| Compound | Symmetry | System | Method | Remark | Result |
|---|---|---|---|---|---|
| gaseous PdF(acac) | - | name: (acetylacetonato)fluoropalladium | ωB97M-V//ωB97X-D3(BJ) | - | C 2p character of the orbital vacated on vertical ionization 51 %; O 2p character of the orbital vacated on vertical ionization 35 %; Pd 4d character of the orbital vacated on vertical ionization 8 %; root-mean-square radius of the orbital emptied on vertical ionisation 1.9 Å |
| an extra Sn atom in hydrogenated amorphous silicon carbonitride (SiCN:H) with 21% H | - | charge +2, Fermi level at mid-gap, mean over cells' lowest sites | r2SCAN meta-GGA | not checked against measurements; the glass is a bond-switching model; the guest binds to a flaw of the glass in some cells; the glass settled further in some cells | solution energy relative to bulk Sn 1.91 eV; solution energy referenced to the isolated Sn atom -1.22 eV |
| Mg-doped m-ZrO2 (space group P21/c), 3.12 cat.% Mg, with 1.56% compensating and 1.56% uncompensated vacancies on the O sites | - | no applied stress, one SQS realization with cell contents Zr31MgO62 | r2SCAN meta-GGA | not checked against measurements | energy relative to the polar orthorhombic Pca2_1 phase -43.1 meV per formula unit |
| reaction Mo(CH2CHCH2)Cp(CO)2* → MoCp(CO)2* + CH2CHCH2* on Mo(321) precovered with 1.8 CH2CHCH2 per nm² | - | simulation cell of 1.67 nm² in the surface plane | rev-vdW-DF2 | the barrier may be far too high, as the path may not begin at the reactant's lowest pose; the layer rearranges into a higher form than its reference, and a lower one may exist; the search may have missed a lower arrangement of the layer; the saddle is mainly another motion than the bond's breaking | dTS(Mo-C), breaking bond 2.49 Å; magnitude of the imaginary frequency at the transition state in the rigid-slab approximation 95 cm⁻¹; q_Bader(ads) at the TS -2.58 e; zero-point energy contribution to the forward activation barrier 0.12 eV |
| Int2 of Si-Si bond breaking in Si(SiH3)F2-SiH3 by OH⁻ in aqueous solution (cluster model of silicon) | - | 6 further explicit waters, etchant at 1 mol/L, associative path; at this point: with the bond broken and a new group on the center | ωB97M-V/SMD//B3LYP-D4 | - | IAO partial charge of the central Si 1.62 e; IAO-derived partial atomic charge on the Si being displaced -0.28 e; Wiberg index of the Si–O bond just formed 0.82 |
| zinc-blende BN | - | Ni_i, in the lowest-energy configuration along its migration path | DFT (PBEsol) | a rival form or path lies close; not checked against measurements | elastic dipole P at charge +2, Fermi level at the valence band maximum, with Pij = P δij (positive for expansion of the host) 34.2 eV |
| sapphire (Al2O3) | - | Mg_Al–Mg_Al center, charge 0, spin 1, about Ci symmetry, nucleus: O with 4 Al at 1.87 to 2.04 Å, 2.51 Å from the atom with the most spin, mean of 2 alike | HSE06 hybrid DFT | the sign means little, as η is near 1 | ¹⁷O NQCC -0.94 MHz; nuclear quadrupole coupling asymmetry η 0.91 |
| polar orthorhombic ZrO2 (space group Pca2_1) with 3.12% of the cations replaced by Ge and 3.12% by Sn | - | at zero stress, single quasirandom Zr30GeSnO64 supercell without domain walls, tensor axes: 1 long axis, 3 along P (P = 0 in fluorite) | r2SCAN meta-GGA | not checked against measurements | piezoelectric tensor component d33 -2.4 pm/V; piezoelectric tensor component d31 -7.8 pm/V; piezoelectric tensor component d32 -2.9 pm/V; piezoelectric tensor component d15 -6.7 pm/V; piezoelectric tensor component d24 10.7 pm/V; effective piezoelectric coefficient d33,f of a clamped film along c -4.94 pm/V |
| S on Si's site near the interface of Si4O5N2 on Si(001) | - | 2.9 Å into the Si from interface 1 | HSE06 hybrid DFT | one site in one model; this method missed its lab check | defect level (+2/+1) above EV of silicon 0.26 eV; defect level (+1/0) above EV of silicon 0.89 eV |
| gaseous SiMe(CF3) | - | name: methyl(trifluoromethyl)silicon | binary-encounter-Bethe (BEB) theory on G0W0 levels//ωB97X-D3(BJ) | not checked against measurements | total cross section for ionization by electron impact at 10 eV 0.0768 Å²; total cross section for ionization by electron impact at 12 eV 0.445 Å²; total cross section for ionization by electron impact at 15 eV 1.14 Å²; total cross section for ionization by electron impact at 20 eV 3.11 Å²; total cross section for ionization by electron impact at 30 eV 6.61 Å²; total cross section for ionization by electron impact at 50 eV 9.90 Å² |
| additional germanium atom in the amorphous Ta50N32O18 matrix | - | geometry-optimized from the largest cavities, site average | RPBE on r²SCAN geometries | not checked against measurements; a learned potential made the glass | solution energy relative to bulk Ge 1.07 eV |
| aqueous oxidation of the Si-Si bond of SiF3-SiH2PH2 (a cluster model of phosphorus-doped silicon) by H2O2 | - | 1 M etchant, +3 explicit H2O, multi-step oxidation | DLPNO-CCSD(T)/CBS//B3LYP-D4 plus ωB97M-V/SMD solvation | this method missed its lab check | activation free energy at 25 °C (largest rise from the reactants or any earlier minimum) 60.4 kJ/mol; log10 of the reaction rate per bond in 1/s from the Eyring equation at 25 °C with 1 M etchant 2.2 |
| monoclinic HfO2 | P21/c | N_O–N_O center, on O bonded to 3 Hf at 2.08 Å on average and O bonded to 3 Hf at 2.08 Å on average, magnetization 0 μB per cell at charge 0 and 1 μB per cell at charge -1, not the lowest-energy form at charge -1 | HISS | it has rearranged away from the named sites; one charge is never the lowest (negative U); such barriers missed their lab check, and real ones can be far lower | classical electron trapping barrier from configuration-coordinate potential energy curves, defect charge 0 before capture 0.02 eV; electron capture barrier from Marcus theory (initial charge state 0) 0.03 eV |
| Sb diffusion along the (11-22)[1-100] symmetric tilt grain boundary in hcp Ru | - | - | DFT (PBEsol) | the same calculation in r2SCAN missed its lab check | Q along [1-100] (formation + migration) 4.17 eV; Q along [11-2-3] (formation + migration) 3.76 eV; activation energy in the easiest direction minus the bulk value -1.25 eV; activation enthalpy of s·δ·Dgb relative to volume diffusion, lowest-energy direction -1.81 eV |
| elementary step *H2O → *OH + *H on Rh(211) in the presence of 1.7 adsorbed MeCp per nm² | - | simulation cell of 1.78 nm² in the surface plane | r²SCAN+rVV10//rev-vdW-DF2 | the same calculation in rev-vdW-DF2 missed its lab check on clean surfaces' barriers; the layer has a lower arrangement that the search missed; counts from the reactant's rearranged layer; the slab's lower magnetic state isn't used; the clean surface's cell may differ in width | ETS(covered) − ETS(clean), both relative to the gas phase 0.12 eV |
| Si2N2O | Cmc21 | Sc_Si, charge 0, spin 1/2, about C1 symmetry, nucleus: Sc with 1 O at 1.87 Å and 4 N at 1.98 to 2.86 Å, part of the defect, 2.19 Å from the atom with the most spin | DD-PBE0 on HSE06 geometries | transition-metal guests' couplings missed their lab check | scandium-45 isotropic hyperfine constant -23.4 MHz; b(⁴⁵Sc) (where A∥ = a + 2b) -0.60 MHz |